Calculated properties

Calculations on an In atom (neighbours O at 2.09, 2.14, 2.14, 2.18 and 2.24 Å; nearest metal In at 3.05 Å; 2.13 Å from the defect) at an O vacancy (charge +2; the missing O was bonded to 2 In and 1 Ga; nearest metals In at 2.1 Å, Ga at 2.5 Å, In at 2.6 Å, In at 3.2 Å and In at 3.3 Å) in amorphous indium-gallium oxide (1:1 In:Ga) with r²SCAN (remark: not checked against measurements; a learned potential made the glass; includes a lasting rearrangement of the glass; without the cell's charged background, about 0.2 eV higher per unit of positive charge; with the core hole its sign may differ) yield an initial-state In 1s binding energy relative to the average for indium in the defect-free film of 0.57 eV and a ΔEB(In 1s, initial state) with respect to the same site in the defect-free cell of 0.72 eV. With rev-vdW-DF2, we obtain for trigonal Nb3Cl8 (P-3m1) (remark: not checked against measurements; open d shells are described poorly without a U) a ΔfH at T = 298 K, harmonic, referenced to Nb(s) + Cl2(g) at p(Cl2) = 1 bar of -1.474 eV per atom.